DFT results

Q: What does PBEsol give for Al3PAs2 (P3m1) (+1% biaxial strain in the (11-20) plane)?
A: The hole mass (harmonic mean over directions) is 0.274 m_e.

Task: estimate the PBE+SOC result for ordered Sn₀.₅Ge₀.₂₅Si₀.₂₅ (P3m1).
Answer: computed band gap 0.0 eV